Simulation summary

KLuS2 in R-3m, No. 166, (0001) surface plane, a half-occupied layer of K termination above S, from the bulk band edges by HSE06 (remark: The ionisation energy lies outside the usual range, so it may be wrong) -> ionization potential (IP) 2.2 eV
YAl3N4 in Cm, No. 8, Mn-on-Y substitution by r2SCAN with HSE06 band edges (remark: Its formation energy is below zero at every Fermi level, so either the crystal takes up this defect in bulk, or a competing phase that would limit it isn't listed) -> luminescence band width at 300 K for capture of an electron by the defect with charge +1 0.64 eV
KNaNdNbO5 in P4/nmm, No. 129, (1 0 0) surface plane, 2 O termination above KNaNdNbO by r²SCAN -> surface energy 0.9 J m-2
Zn0.75Mg0.25GeAs2 in I-42d, random alloy by r²SCAN -> average nearest-neighbor distance d(Zn–As) 2.46 Å, average nearest-neighbor distance d(Mg–As) 2.57 Å
chalcocyanite (CuSO4), (0 1 1) surface plane, a half-occupied layer of CuO2 termination above O by r²SCAN -> change in distance of the outermost Cu atoms from the slab midplane on relaxation -0.91 Å
Y3Co2 in Pnnm, No. 58, (1 0 0) surface plane, Y termination above Co by r²SCAN -> mean of the two principal surface stresses (tension positive) 1.1 N/m
Cd3ZnS4 in P-43m, In on Cd's site by HSE06 -> (+1/0) donor level above the valence band 2.30 eV, (+1/0) donor level below the conduction band 0.03 eV
CuAuSe4 in P2_1/m, No. 11, (0 0 1) surface plane, Se termination above Cu, from the bulk band edges by HSE06 -> ionization potential (IP) 5.3 eV